1. Ge2 Ni1 Ru1 (Pmc21): DFT-PBEsol average volume per atom 13.8 Å^3/atom
2. cubic Laves phase CaPd2: DFT-PBEsol near-Fermi-level density of states (DOS, window half-width ≈ 0.4 eV) 0.504 states/eV per atom
3. Al1 Sb1 (110) surface (F-43m), 13.1 Å film: LAK surface energy σ 0.67 J/m2
4. EuPd2Si2 (I4/mmm): MACE-MPA-0 (machine-learned potential) average volume per atom 18.1 Å^3/atom
5. ordered ZnS0.5Se0.5 (11-20) surface (R3m), 5.9 Å film: DFT-PBE EA 3.72 eV
6. Cr2In (I4/mmm), (100) surface, 9.0 Å film: DFT-PBEsol vacuum work function 4.12 eV
7. Al1 As3 Ga1 In1 (P3m1): DFT-PBEsol heat of formation -0.29 eV/atom
8. ordered ScSbS1.5Te1.5 (Cm), two-dimensional structure, 2 layers: rev-vdW-DF2 (remark: doubtful) IP 5.17 eV